gas-phase fragmentation [FeH2(CO)4]⁺ (rearranged structure) → H⁺ + FeH(CO)4 / ωB97M-V//ωB97X-D3(BJ) (remark: not checked against measurements; a ground state's spin is unsure) / reaction energy for dissociation at 0 K 8.68 eV
gas-phase dissociation i-C4H10⁺ → iPr + CH3⁺, parent molecule: isobutane / ωB97M-V//ωB97X-D3(BJ) (remark: not checked against measurements) / reaction energy for dissociation at 0 K 3.19 eV
gas-phase dissociation SeMe(vinyl)⁺ → Se(vinyl)⁺ (rearranged) + CH3 / ωB97M-V//ωB97X-D3(BJ) (remark: not checked against measurements; a ground state's spin is unsure) / reaction energy for dissociation at 0 K 3.11 eV
gas-phase dissociation TaEtCl4⁻ → TaEtCl3⁻ + Cl / ωB97M-V//ωB97X-D3(BJ) (remark: not checked against measurements; a ground state's spin is unsure) / reaction energy for dissociation at 0 K 4.62 eV